DFT results

r2SCAN+D4 run on N3Cl [Cmc21] finished: Cl EFG Vzz = 54.66 10²¹ V/m², Cl quadrupolar asymmetry parameter ηQ = 0.02, NQR frequency ν(³⁵Cl) = 54.00 MHz, ³⁵Cl nuclear quadrupole coupling constant = 107.99 MHz
r²SCAN run on Cs2GeCl6 [Fm-3m] finished: Cl EFG Vzz = 20.37 10²¹ V/m², Cl quadrupolar asymmetry parameter ηQ = 0.00, NQR frequency ν(³⁵Cl) = 20.12 MHz, ³⁵Cl nuclear quadrupole coupling constant = 40.25 MHz
r²SCAN run on tetragonal AuCsCl3 perovskite [I4/mmm] finished: Cl EFG Vzz = 26.88 10²¹ V/m², Cl quadrupolar asymmetry parameter ηQ = 0.06, NQR frequency ν(³⁵Cl) = 26.57 MHz, ³⁵Cl nuclear quadrupole coupling constant = 53.10 MHz
r2SCAN+rVV10 run on SbI3Br2Cl6 [P-1] finished: Cl EFG Vzz = 27.01 10²¹ V/m², Cl quadrupolar asymmetry parameter ηQ = 0.03, NQR frequency ν(³⁵Cl) = 26.68 MHz, ³⁵Cl nuclear quadrupole coupling constant = 53.36 MHz
r2SCAN+rVV10 run on GaBr3Cl6 [R-3], element: Cl finished: Cl EFG Vzz = 20.66 10²¹ V/m², Cl quadrupolar asymmetry parameter ηQ = 0.85, ³⁵Cl nuclear quadrupole coupling constant = 40.82 MHz, NQR frequency ν(³⁵Cl) = 22.75 MHz
r2SCAN+D4 run on AlPCl8 [F-43m] finished: Cl EFG Vzz = 32.52 10²¹ V/m², Cl quadrupolar asymmetry parameter ηQ = 0.00, NQR frequency ν(³⁵Cl) = 32.12 MHz, ³⁵Cl nuclear quadrupole coupling constant = 64.24 MHz
r²SCAN run on AuCl [I41/amd] finished: Cl EFG Vzz = -19.43 10²¹ V/m², Cl quadrupolar asymmetry parameter ηQ = 0.28, NQR frequency ν(³⁵Cl) = 19.43 MHz, ³⁵Cl nuclear quadrupole coupling constant = 38.37 MHz
r2SCAN+D4 run on GaSeBr4Cl3 [R3m] finished: Cl EFG Vzz = 35.80 10²¹ V/m², Cl quadrupolar asymmetry parameter ηQ = 0.00, NQR frequency ν(³⁵Cl) = 35.36 MHz, ³⁵Cl nuclear quadrupole coupling constant = 70.72 MHz
r2SCAN+rVV10 run on AgBrCl6 [R-3] finished: Cl EFG Vzz = 31.91 10²¹ V/m², Cl quadrupolar asymmetry parameter ηQ = 0.22, NQR frequency ν(³⁵Cl) = 31.78 MHz, ³⁵Cl nuclear quadrupole coupling constant = 63.04 MHz
r²SCAN run on GeBr5Cl [P1] finished: Cl EFG Vzz = 50.25 10²¹ V/m², Cl quadrupolar asymmetry parameter ηQ = 0.02, NQR frequency ν(³⁵Cl) = 49.64 MHz, ³⁵Cl nuclear quadrupole coupling constant = 99.27 MHz
r²SCAN run on ICl3 [P-1] finished: Cl EFG Vzz = 33.73 10²¹ V/m², Cl quadrupolar asymmetry parameter ηQ = 0.15, NQR frequency ν(³⁵Cl) = 33.45 MHz, ³⁵Cl nuclear quadrupole coupling constant = 66.64 MHz
r2SCAN+rVV10 run on CeCl2F6 [Cm] finished: Cl EFG Vzz = 75.45 10²¹ V/m², Cl quadrupolar asymmetry parameter ηQ = 0.01, NQR frequency ν(³⁵Cl) = 74.53 MHz, ³⁵Cl nuclear quadrupole coupling constant = 149.06 MHz
r²SCAN run on CF7Cl [Cm] finished: Cl EFG Vzz = -73.53 10²¹ V/m², Cl quadrupolar asymmetry parameter ηQ = 0.04, NQR frequency ν(³⁵Cl) = 72.65 MHz, ³⁵Cl nuclear quadrupole coupling constant = 145.26 MHz
r²SCAN run on CF5Cl [R3m] finished: Cl EFG Vzz = 74.83 10²¹ V/m², Cl quadrupolar asymmetry parameter ηQ = 0.00, NQR frequency ν(³⁵Cl) = 73.91 MHz, ³⁵Cl nuclear quadrupole coupling constant = 147.82 MHz
r²SCAN run on ICl [P21/c] finished: Cl EFG Vzz = 34.60 10²¹ V/m², Cl quadrupolar asymmetry parameter ηQ = 0.06, NQR frequency ν(³⁵Cl) = 34.19 MHz, ³⁵Cl nuclear quadrupole coupling constant = 68.34 MHz
r2SCAN+rVV10 run on SnCl4 [P-43m], element: Cl finished: Cl EFG Vzz = 24.86 10²¹ V/m², Cl quadrupolar asymmetry parameter ηQ = 0.00, ³⁵Cl nuclear quadrupole coupling constant = 49.11 MHz, NQR frequency ν(³⁵Cl) = 24.56 MHz
r²SCAN run on NCl3 [P63] finished: Cl EFG Vzz = 49.82 10²¹ V/m², Cl quadrupolar asymmetry parameter ηQ = 0.03, NQR frequency ν(³⁵Cl) = 49.22 MHz, ³⁵Cl nuclear quadrupole coupling constant = 98.43 MHz
r²SCAN run on IBrCl [P21/c] finished: Cl EFG Vzz = 35.26 10²¹ V/m², Cl quadrupolar asymmetry parameter ηQ = 0.10, NQR frequency ν(³⁵Cl) = 34.88 MHz, ³⁵Cl nuclear quadrupole coupling constant = 69.65 MHz
r²SCAN run on GaCuCl4 [P-42c] finished: Cl EFG Vzz = 16.68 10²¹ V/m², Cl quadrupolar asymmetry parameter ηQ = 0.62, NQR frequency ν(³⁵Cl) = 17.50 MHz, ³⁵Cl nuclear quadrupole coupling constant = 32.95 MHz
r2SCAN+D4 run on HCl [P-6c2] finished: Cl EFG Vzz = 29.92 10²¹ V/m², Cl quadrupolar asymmetry parameter ηQ = 0.11, NQR frequency ν(³⁵Cl) = 29.61 MHz, ³⁵Cl nuclear quadrupole coupling constant = 59.11 MHz
r²SCAN run on CBrCl3 [R3m] finished: Cl EFG Vzz = 41.17 10²¹ V/m², Cl quadrupolar asymmetry parameter ηQ = 0.01, NQR frequency ν(³⁵Cl) = 40.67 MHz, ³⁵Cl nuclear quadrupole coupling constant = 81.34 MHz
r2SCAN+rVV10 run on BrCl [Cmcm] finished: Cl EFG Vzz = -25.99 10²¹ V/m², Cl quadrupolar asymmetry parameter ηQ = 0.57, NQR frequency ν(³⁵Cl) = 27.04 MHz, ³⁵Cl nuclear quadrupole coupling constant = 51.35 MHz